DFT-r2SCAN gives Pd7Se4 (space group P21212) an electron-phonon resistivity at room temperature along the direction of highest conductivity of 70.64 μΩ-cm.
DFT-r2SCAN predicts that anti-CdI2-type CTa2 has an electron-phonon resistivity at room temperature along the direction of highest conductivity of 11.96 μΩ-cm.
DFT-r2SCAN gives Zr2Ta2C3 (space group C2/m) an electron-phonon resistivity at room temperature along the direction of highest conductivity of 13.35 μΩ-cm.
DFT-r2SCAN predicts that Mg5In3 (space group Cmmm) (spin-orbit: if heavy) has an electron-phonon resistivity at room temperature along the direction of highest conductivity of 8.05 μΩ-cm, a ρ_max/ρ_min over crystal directions of 1.14, a phonon contribution to the resistivity at 77 K from Ziman's formula with the r2SCAN functional and any spin-orbit coupling (SOC) correction of 1.61 μΩ-cm, a r2SCAN phonon-limited temperature coefficient of resistivity α at room temperature with any correction for spin-orbit coupling of 0.352 % per K, a r2SCAN Drude scattering time τ of electrons at room temperature, including any SOC correction of 10.2 fs and a r²SCAN intraband plasma frequency with spin-orbit coupling correction, if any of 7.51 eV.
DFT-PBEsol predicts that Al3Ho4Li (space group I4/mmm) has an electron-phonon resistivity at room temperature along the direction of highest conductivity of 38.62 μΩ-cm, a ρ_max/ρ_min over crystal directions of 2.00, a Ziman resistivity ρe-ph at T = 77 K of 10.59 μΩ-cm, a phonon-limited (1/ρ)(dρ/dT) at room temperature of 0.358 % per K, an electron momentum relaxation time at room temperature (Drude model) of 18.7 fs and a Drude plasma frequency ωp from PBEsol of 2.13 eV.
DFT-r2SCAN gives C4InNb8 (space group C2/m) an electron-phonon resistivity at room temperature along the direction of highest conductivity of 43.10 μΩ-cm.
DFT-PBEsol predicts that BLaNNi (space group P4/nmm) has an electron-phonon resistivity at room temperature along the direction of highest conductivity of 18.73 μΩ-cm, a ρ_max/ρ_min over crystal directions of 2.37, a Ziman resistivity ρe-ph at T = 77 K of 2.66 μΩ-cm, a phonon-limited (1/ρ)(dρ/dT) at room temperature of 0.418 % per K, an electron momentum relaxation time at room temperature (Drude model) of 9.6 fs and a Drude plasma frequency ωp from PBEsol of 4.69 eV.
DFT-PBEsol predicts that GeMg2Ru (space group P6_3/mmc) has an electron-phonon resistivity at room temperature along the direction of highest conductivity of 25.73 μΩ-cm, a ρ_max/ρ_min over crystal directions of 2.06, a Ziman resistivity ρe-ph at T = 77 K of 5.86 μΩ-cm, a phonon-limited (1/ρ)(dρ/dT) at room temperature of 0.353 % per K, an electron momentum relaxation time at room temperature (Drude model) of 6.6 fs and a Drude plasma frequency ωp from PBEsol of 4.88 eV.
DFT-r2SCAN predicts that Sr2PdCd3 (space group Cm) (spin-orbit: if heavy) has an electron-phonon resistivity at room temperature along the direction of highest conductivity of 23.04 μΩ-cm, a ρ_max/ρ_min over crystal directions of 2.34, a phonon contribution to the resistivity at 77 K from Ziman's formula with the r2SCAN functional and any spin-orbit coupling (SOC) correction of 7.67 μΩ-cm, a r2SCAN phonon-limited temperature coefficient of resistivity α at room temperature with any correction for spin-orbit coupling of 0.340 % per K, a r2SCAN Drude scattering time τ of electrons at room temperature, including any SOC correction of 8.3 fs and a r²SCAN intraband plasma frequency with spin-orbit coupling correction, if any of 4.15 eV.
DFT-r2SCAN predicts that Sr2CaSn2N2 (space group P21/m) has an electron-phonon resistivity at room temperature along the direction of highest conductivity of 13.03 μΩ-cm.
DFT-PBEsol predicts that P2Pd7Zn (space group I4/mmm) has an electron-phonon resistivity at room temperature along the direction of highest conductivity of 12.80 μΩ-cm, a ρ_max/ρ_min over crystal directions of 1.35, a Ziman resistivity ρe-ph at T = 77 K of 2.70 μΩ-cm, a phonon-limited (1/ρ)(dρ/dT) at room temperature of 0.361 % per K, an electron momentum relaxation time at room temperature (Drude model) of 14.6 fs and a Drude plasma frequency ωp from PBEsol of 4.65 eV.
DFT-PBEsol predicts that ordered Hf0.25Zr0.75N (space group R-3m) has an electron-phonon resistivity at room temperature along the direction of highest conductivity of 11.87 μΩ-cm, a ρ_max/ρ_min over crystal directions of 1.11, a Ziman resistivity ρe-ph at T = 77 K of 1.13 μΩ-cm, a phonon-limited (1/ρ)(dρ/dT) at room temperature of 0.433 % per K, an electron momentum relaxation time at room temperature (Drude model) of 5.8 fs and a Drude plasma frequency ωp from PBEsol of 8.28 eV.